The adsorbed product of the step Si-H* + VOCl3 → Si-VOCl2* + HCl on hydrogen-passivated Si(100)-2×1 surface with a single H on every dimer atom (surface concentration Γ = 0.85 nm⁻²) was studied in r2SCAN on r2SCAN+rVV10 geometries (remark: the product may have lower forms), where its ΔVL on adsorption with respect to the adsorbate-free substrate equals 0.27 eV.
the SiON wet-etch step in which H3PO4 and H3O⁺ jointly cleave the Si-O bond of the model cluster Si(NH2)(OH)2-OSiH3 in water (microsolvated by 3 additional H2O, c(preassociated etchant) = 1 mol/L, associative path) was studied in PBE0-D3(BJ)/SMD//B3LYP-D4 (remark: this method missed its lab check; B3LYP-D4 and ωB97M-V disagree, so the saddle may be misplaced), where its activation free energy at 25 °C (largest rise from the reactants or any earlier minimum) equals 58.9 kJ/mol and its log10(k_Eyring/s⁻¹) per bond at 25 °C with 1 mol/L pre-associated etchant equals 2.5.
The band of the bend of CH bonded to two C and three Mo (mixed with the bend of CH bonded to two C, Mo and Pt; the 2nd highest in wavenumber of 4 such; one mode per cell) at the reacting site after the step Pt(MeCp)Me3 → Pt(MeCp)Me2* + Me* on clean Mo(110) (computational cell 1.1 nm² in area) was studied in r2SCAN+rVV10 (remark: such values missed their lab check in r2SCAN+rVV10; other bonds also changed, which the equation doesn't show; the product may have lower forms), where its harmonic vibrational frequency equals 1080 cm^-1.
A Zn atom (with a share of the trapped electrons; neighbours O at 2.03, 2.03 and 2.04 Å; nearest metal Zn at 2.67 Å; 1.66 Å from the defect) at an O vacancy with one H 3.4 Å away (charge -1; as H on metal; the missing O was bonded to 1 Ga and 2 Zn; the metals nearest to the vacant site are Zn at 1.6 Å, Zn at 1.7 Å, Zn at 2.1 Å, Zn at 2.2 Å and Zn at 3.3 Å) in amorphous In-Ga-Zn oxide (In:Ga:Zn = 1:1:4) was studied in DFT-r2SCAN (remark: a learned potential made the glass; it may ionize in a larger cell; metals trap two of the electrons, and in HSE06 such forms are almost never as stable as charge +1; includes a lasting rearrangement of the glass), where its increase in s-electron count within the atomic sphere relative to the same atom without the defect equals 0.05.
CH3CHI adsorbed on Ru(0001) with a precoverage of 9.8 CO nm⁻² (slab area 1.02 × 10⁻¹⁴ cm² per cell) was studied in r2SCAN+rVV10//rev-vdW-DF2 (remark: the same calculation in rev-vdW-DF2 missed its lab check on clean surfaces; an adsorbed state may be short-lived), where its formation energy referenced to gas-phase CH4, HI and H2 equals 1.14 eV and its ΔE_ads relative to the clean surface (positive = weaker adsorption) equals -0.78 eV.
Within LAK on r2SCAN geometries, an O atom (bonded to 2 In and 1 Zn; 3.52 Å from the defect) at an O vacancy with one H 3.5 Å away (charge -1; as H on metal; the missing O was bonded to 3 In and 1 Zn; the metals nearest to the vacant site are Zn at 1.5 Å, Zn at 1.7 Å, Zn at 1.8 Å, Zn at 2.4 Å and Zn at 3.2 Å) in amorphous InGaZnO4 (remark: such values missed their lab check; a learned potential made the glass; metals trap two of the electrons, and in HSE06 such forms are almost never as stable as charge +1; includes a lasting rearrangement of the glass) is found to have a ¹⁷O quadrupolar coupling constant C_Q of 4.39 MHz.
An interstitial K atom in tetragonal ordered AlSb0.5As0.5 (P-4m2, no. 115) (chemically ordered alloy) was studied in DFT-HSE06, where its d_min(K–Al), q = +1 equals 2.83 Å.
Within r2SCAN+rVV10 on rescaled r2SCAN geometries, O bound to the B vacancy in hexagonal B2Nb (P6/mmm, no. 191) (remark: not checked against measurements; the real crystal is probably full of vacancies, unlike this ideal one) is found to have a log10 of the vacancy-to-host-atom ratio at which half of the oxygen is trapped at 100 °C of -15.2, a log10 of the vacancy-to-host-atom ratio at which half of the oxygen is trapped at 400 °C of -8.9 and a log10 of the vacancy-to-host-atom ratio at which half of the oxygen is trapped at 800 °C of -6.0.
The C-S pair (C_{O}–S_{O}) in quartz (O2Si) (P3221, no. 154) (ground-state configuration in each charge state) was studied in DFT-HSE06 (remark: the supercell may bias an open shell's anisotropy; not checked against measurements), where its strain derivative of the defect formation energy, dE_f/dε, for biaxial tension in the (001) plane, q = +1, EF at the VBM equals 39 meV/%, its lowest slope of formation energy vs. tensile strain among defect orientations, uniaxial stress along [100], charge +1, Fermi level at the valence band maximum equals -28 meV/% and its max. dE_f/dε over orientations (uniaxial stress ∥ [100], tensile ε > 0, q = +1, EF = E_VBM) equals 47 meV/%.
Within HSE06 ΔSCF on r2SCAN geometries, a Zn atom (neighbours O at 1.92, 1.92, 1.97 and 1.99 Å; nearest metal Ga at 3.10 Å; 3.15 Å from the defect) at interstitial H (charge +1; as a hydroxyl; nearest metals Ga at 2.3 Å, In at 2.8 Å, Ga at 3.0 Å, Zn at 3.1 Å and Ga at 3.2 Å) in a-InGaZnO (In:Ga:Zn = 1:4:1) (remark: not checked against measurements; a learned potential made the glass; includes a lasting rearrangement of the glass; without the cell's charged background, about 0.2 eV higher per unit of positive charge) is found to have a Zn 2p BE shift vs. mean Zn BE of the defect-free film of -0.27 eV.
substitutional Al on an Ga site near the amorphous Al2O3/amorphous InGaZnO4 interface (at a depth of 2.2 Å in amorphous InGaZnO4 from interface 1) was studied in DFT-HSE06 (remark: one site in one model; a metastable level; includes a wider rearrangement of the stack; involves a charge at which the stack's own anions bond to each other; this method missed its lab check), where its thermodynamic transition level ε(+2/+1) relative to the valence band maximum of amorphous InGaZnO4 equals 1.88 eV.
Within DFT-r2SCAN, the In-Na pair (In_{Zn}–Na_{Zn}) in wurtzite OZn (P63mc, no. 186) (ground-state configuration in each charge state) (remark: not checked against measurements) is found to have a lowest principal elastic dipole moment at charge 0 (positive sign: defect expands the lattice) of 9.0 eV, a median of the three elastic dipole tensor eigenvalues for the defect with charge 0 (positive when the crystal tends to expand) of 11.9 eV and a largest principal value of the elastic dipole tensor in charge state 0 (positive for lattice expansion) of 12.1 eV.
Within LAK on r2SCAN geometries, Si (Fd-3m) with Be on 3.12% of the Si sites (1.5×10²¹ cm⁻³) (periodic array of neutral dopants, at the undoped r2SCAN lattice, no spin-orbit coupling) (remark: not checked against measurements) is found to have a distance of EF below the VB edge (undoped host, equal number of holes, jellium countercharge) of 0.589 eV.
The Li-H pair (Li_{Ga}–H_{i}) in beta-Ga2O3 (C2/m, no. 12) (charge 0, spin 1/2, on the Ga site with 4 O at a mean 1.84 Å, about C1 symmetry, nucleus: Ga with 6 O at 1.92 to 2.08 Å, 2.0 Å from the atom with the most spin) was studied in r2SCAN on HSE06 geometries (remark: the sign means little, as η is near 1), where its nuclear quadrupole coupling constant (NQCC) of gallium-69 equals 9.22 MHz.
Cr incorporated on the Si sublattice in orthorhombic N2OSi2 (Cmc21, no. 36) (charge 0, spin 1, about C1 symmetry, nucleus: Si with 1 O at 1.62 Å and 3 N at 1.71 to 1.73 Å, 3.0 Å from the atom with the most spin) was studied in r2SCAN on HSE06 geometries (remark: the isotropic part lacks core polarization), where its isotropic hyperfine constant a(²⁹Si) equals -11.0 MHz and its ²⁹Si dipolar hyperfine coupling T (A∥ = a_iso + 2T) equals -1.10 MHz.
Within PBEsol on rescaled r2SCAN geometries, an interstitial B atom in cubic AlSc (Pm-3m, no. 221) (B in its ground-state site, adjacent to 2 Al and 4 Sc, alpha-rhombohedral boron as the reference state) (remark: not checked against measurements) is found to have a heat of solution without zero-point correction of 1.10 eV.